Simulation summary

Formula; Case; Functional; Remark; Base-10 logarithm of the uptake rate on Ru(0001) relative to SiOCH at 150 °C
clean Ru(0001) vs. SiOCH modelled as methylated a-SiO₂ with 2.8 Si-CH₃/nm² and 1.4 OH/nm²; "initial uptake of tricarbonyl(trimethylenemethane)ruthenium after the inhibitor aniline (100 Pa; a full layer wherever it stays), precursor at 10 Pa"; transition-state theory on optB88-vdW//r2SCAN+rVV10 (no better than guessing on published processes); "r2SCAN+rVV10 missed its lab check on sticking probabilities; first steps on ideal surfaces, not a film's selectivity; one patch of a glass that a learned potential made; the slab may have a lower form; this approach missed its lab check on selectivity; uptake on Ru(0001) may be too high; uptake on SiOCH is rough"; 8.2